C₁₈H₁₀Cl₂O₂Te₂ (P-1, No. 2)
functional: HSE06+D3(BJ)
remark: doubtful
average electron effective mass: 3.04 m0

beta-oxygen (O), (0001) biaxial strain, ε = +1%
functional: r2SCAN+D3(BJ)
average electron effective mass: 2.88 m0

ZnTe (zinc telluride) (F-43m, No. 216)
functional: HSE06
average electron effective mass: 0.11 m0
experimental value: electron mass = 0.124 m_e

CaMnO₃ (calcium manganate) (Cmcm, No. 63)
functional: LDA+U
average electron effective mass: 1.32 m0